Compound & Case & Method & Closest Sn-Mo approach [Å] & Q_Bader of solute Sn [e] & Expansion normal to the boundary relative to the clean boundary [Å] \\
\hline
Sn solute at the Σ9 (221)[1-10] STGB in bcc Mo & dopant on Mo site, 1.12 dopant atoms/nm² & DFT (r2SCAN) & 2.83 & -0.05 & 0.05 \\